Crystal & Space group & Case & Method & Remark & Result \\
\hline
ordered Hf$_{0.5}$Zr$_{0.5}$O$_2$ & No. 7 & point defect Cu$_\text{Hf}$, net spin moment: 3 μB for charge 0, 2 μB for charge -1 & DD-r2SCAN & the same atoms are lower as another defect; the spin is unsure; the host also self-traps holes; such barriers missed their lab check, and real ones can be far lower & Marcus barrier for hole capture in charge state -1 0.01 eV \\
adsorbed CHCHCHC on Ru(0001) & - & - & rev-vdW-DF2 & this method missed its lab check & formation energy ΔE$_f$ with respect to gaseous CH$_4$ and H$_2$ 3.01 eV \\
wurtzite AlN alloyed with Ga and Y at 4.17% and 4.17% of the cation sites, respectively & - & relaxed lattice parameters and positions (zero stress), one Al$_{44}$Ga$_2$Y$_2$N$_{48}$ SQS, no configurational averaging & r2SCAN+rVV10 & this method missed its lab check & optical dielectric constant normal to the c-axis 4.38; out-of-plane optical dielectric constant (parallel to c) 4.54 \\
an O vacancy in amorphous In-Ga-Zn oxide (In:Ga:Zn = 2:1:3) & - & 162-atom sample no. 1 & DD-PBE0 & a learned potential made the glass; not checked against measurements; corrected for the glass's own relaxation & minimax barrier for long-range diffusion starting at the lowest-energy site, charge state +2 1.73 eV \\
amorphous SiO$_2$ surface with an OH density of 4.1 nm⁻² & - & reaction O-H* + RuCp2 → O-Ru(C5H5)* + CpH (RuCp2 = bis(cyclopentadienyl)ruthenium) at a full inhibitor layer of bis(dimethylamino)dimethylsilane (bound by SiMe2(NMe2)2 + H* → SiC4H12N* + C2H7N; 2.1 per nm²), 1.45 nm² surface unit cell & HSE06-D3(BJ)//r2SCAN+rVV10 & not checked against measurements; an unconfirmed saddle; one patch of a glass that a learned potential made; the slab has a lower form & transition-state level, with the zero of energy at the separated reactants 1.90 eV; activation energy from the adsorbed state 2.68 eV; shift of the transition-state energy by the inhibitor, inhibited less uninhibited surface, each at its best site 1.13 eV \\
bare W(110) & - & reaction Hf(OiPr)4 → Hf(OiPr)3* + OiPr* (Hf(OiPr)4 = tetraisopropoxohafnium) at a full inhibitor layer of bis(dimethylamino)dimethylsilane (bound by SiMe2(NMe2)2 → SiC4H12N* + C2H6N*; 1.3 per nm²), less one molecule per cell,, 1.48 nm² cell, gas at 10 Pa & transition-state theory on rev-vdW-DF2//r2SCAN+rVV10 & not checked against measurements; the product can fall back, so it assumes a further step that takes 1 s; with estimated vibrations & log10(r$_{net}$ / s⁻¹) per site at 150 °C, competing reactions neglected -3.6; log10(r$_{net}$ / s⁻¹) per site at 250 °C, competing reactions neglected -2.9; log10(r$_{net}$ / s⁻¹) per site at 350 °C, competing reactions neglected -2.5 \\
the gas-phase reaction Ni(dmae)2 → Ni(dmae) + dmae & - & dmae: 2-dimethylaminoethoxo & PBE0-D3(BJ) & a ground state's spin is unsure & d$_{reactant}$(Ni-O), leaving ligand 1.837 Å; d$_{reactant}$(Ni-N), leaving ligand 1.954 Å; total bond order to the leaving ligand (Wiberg-Mayer analysis) 0.80; Bader charge of the leaving ligand in the reactant -0.50 e; ΔE$_{elec}$ for dissociation into unrelaxed fragments 476 kJ/mol \\
Sb-doped Ge (Fd-3m, 3.12 at.% substitutional Sb, 1.4×10²¹ cm⁻³) & - & periodic neutral impurities, r2SCAN lattice of the undoped host, spin-orbit coupling neglected, conduction band minimum taken at the L point & TASK on r2SCAN geometries & the same calculation in HSE06 missed its lab check; the band edge that is followed isn't the host's outermost in this method & computed bandgap shift of the undoped host with the same number of added electrons and a uniform compensating background -0.023 eV \\
isolated neutral Al–Y diatomic system & - & lowest electronic state found, head-on collision, vs. center-of-mass energy & scalar-relativistic LDA & not checked against measurements & turning-point distance for a collision energy of 1000 eV 0.506 Å; turning-point distance for a collision energy of 3000 eV 0.3314 Å \\
2H-WSe$_2$ & No. 194 & point defect La$_\text{W}$ & DD-RSH-CAM & the carriers may be the host's own; not converged with the cell's size; unreliable, as a larger cell changes the relaxation energy greatly; this method missed its lab check on levels & average phonon energy ⟨ħω⟩ for electron trapping at a defect of charge 0 19 meV \\
AlF(OH)(g) dissociating to AlF(g) and OH(g) & - & - & PBE0-D3(BJ)//ωB97X-D3(BJ) & not checked against measurements & bond dissociation energy (BDE) at 0 K 3.29 eV \\
titanium-doped HfO$_2$, antipolar orthorhombic phase (Pbca), dopant concentration 6.25% of cation sites & - & epitaxially strained to the (111) plane of the polar phase at 0% biaxial strain, in its own lowest-energy orientation, single Hf$_{30}$Ti$_2$O$_{64}$ SQS & HSE06 on r2SCAN+rVV10 geometries & not checked against measurements & computed VBM–CBM gap (counting any defect levels) 4.68 eV \\